DFT results

Ca3MgGe8O20 (space group Pm) by DFT-r2SCAN -> mean electron effective mass 0.32 electron masses
B4PAsSb2 (space group R3m) by HISS -> mean electron effective mass 0.29 electron masses
triclinic CsTiSeS2 (space group P-1) by DFT-r2SCAN (remark: doubtful) -> mean electron effective mass 1.31 electron masses
monoclinic In3Ga3S2Te4 (space group Cm) by revTPSS -> mean electron effective mass 0.33 electron masses